{"compound": "MgCdSn2O6", "space_group": "R3", "system": "+5.4% shear strain between [11-20] and [0001]", "method": "PBE+D3(BJ)", "calculated VBM–CBM gap [eV]": 1.44}
{"compound": "Sn2HfSiO8", "space_group": "#35", "system": "using the Sn2GeSiO8 cell parameters", "method": "r2SCAN", "calculated VBM–CBM gap [eV]": 3.41}